First-principles data

formula & symmetry & case & method & remark & result & experiment \\
\hline
ordered Ge$_{0.5}$Si$_{0.5}$O$_{2}$ & C222$_{1}$, no. 20 & +2% uniaxial strain along [001] & HSE06@PBE & - & calculated direct gap E$_{g}$,dir 6.102 eV & - \\
gamma-Li3AsO4 & Pnma & -0.75% biaxial strain in the (001) plane & PBE & - & longest As bond length in the first coordination shell 1.729 Å; strain perpendicular to the (001) plane 0.582 % & - \\
CeTi$_{2}$Ga$_{2}$Sb & P4mm, no. 99 & - & PBEsol & - & net magnetic moment μ 0.15 μ_B/atom & - \\
ZrSiO$_{4}$ (zirconium orthosilicate) & P$\bar{4}$m2, no. 115 & - & PBEsol & - & crystallographic density D$_{x}$ 5.066 g cm⁻³; mean NN distance 1.887 Å; lattice parameter along the a axis 3.324 Å; lattice parameter c 5.437 Å; Si-site bond length averaged over the 4 nearest neighbours 1.822 Å & ZrSiO4 (zircon, I41/amd): density 4.68 g/cm³ (theoretical density) \\
PbCdTe$_{2}$ & P3m1, no. 156 & - & LDA & - & conduction-band effective mass 0.29 m0 & - \\
Sn3TlN & Pm-3m & - & PET-OMat-S (machine-learned potential) & - & formation energy from the elements 0.42 eV atom⁻¹ & - \\
MoNbCo6 & P-6m2 & - & PET-OMat-S (machine-learned potential) & - & G$_{VRH}$ 113.9 GPa; VRH Young's modulus 291.9 GPa; elastic stiffness constant C$_{11}$ 388.2 GPa; elastic stiffness constant C$_{12}$ 169.3 GPa; elastic stiffness constant C$_{13}$ 118.9 GPa; elastic stiffness constant C$_{33}$ 415.4 GPa & - \\
Sc$_{2}$FeAlO$_{6}$ & C2/m, no. 12 & - & MACE-MPA-0 (machine-learned potential) & without LO-TO splitting & top zone-centre optical mode 815 cm-1 & - \\
InB$_{7}$N$_{8}$ & Cmm2, no. 35 & - & LDA & - & calculated energy band gap 2.46 eV & - \\
Ru3IrO8 & Cmmm & +2% biaxial strain in the (010) plane, other dimensions held & PBEsol & - & calculated energy band gap 0.00 eV & - \\
ordered Ba$_{0.5}$Ca$_{0.5}$TiO$_{3}$ & Pm, no. 6 & at 12 GPa & PBEsol & - & lattice parameter along the a axis 3.827 Å; lattice parameter b 5.444 Å; lattice parameter c 5.455 Å; crystallographic density D$_{x}$ 5.393 g cm⁻³; mean NN distance 2.034 Å; shortest Ti nearest-neighbour distance 1.876 Å & - \\
Cr2O3 & R-3c & +1% biaxial strain in the (10-10) plane & r2SCAN & doubtful & direction-averaged hole mass m$_{h}$ (harmonic mean) 2.900 m0 & - \\